DFT results

When PrAuO$_3$ (R$\bar{3}$c) is calculated with SOGGA (remark: doubtful: the cell isn't fully relaxed), the formation energy per atom is -1.57 eV atom⁻¹.
We ran SevenNet-l3i5 (machine-learned potential) on CaPt$_3$Si$_2$ (P6/mmm) and found that its elastic stiffness constant C$_{44}$ is 38.35 GPa, its Poisson's ratio from the Hill-averaged bulk and shear moduli is 0.366, its polycrystalline P-wave velocity is 4.350 km/s, its polycrystalline transverse sound velocity is 1.998 km/s and its Θ$_D$ (elastic) is 259.1 K.
When Mn2W7 (P-3m1) is calculated with PBEsol, the average DOS within approximately ±0.2 eV of the Fermi level is 0.997 states/eV per atom, the spin polarisation in the vicinity of the Fermi level is 47.11 % and the maximum site-projected spin moment is 1.225 Bohr magnetons.
When Ba$_2$CuO$_2$Cl$_2$ (I4/mmm) is calculated with r2SCAN+rVV10, the volume is 19.6 Å3/atom.
When L12 VRh$_3$ ((001) in-plane biaxial strain of +0.8%) is calculated with r2SCAN+rVV10, the calculated bandgap energy is 0.00 eV.
We ran PBEsol on TaS (P6$_3$/mmc) and found that its average DOS within approximately ±0.2 eV of the Fermi level is 0.608 states/eV per atom, its Fermi-surface average of v$_F$ is 6.163 10⁵ m/s, its VRH shear modulus G is 104.8 GPa, its polycrystalline Young's modulus (Hill) is 270.9 GPa, its elastic stiffness constant C$_{11}$ is 293.9 GPa and its elastic stiffness constant C$_{12}$ is 171.1 GPa.
When PdLaO4 (#2) is calculated with PBEsol, the volume is 13.8 Å3/atom.
When In5P2As2Sb (C2) is calculated with GAM, the volume is 30.3 Å3/atom.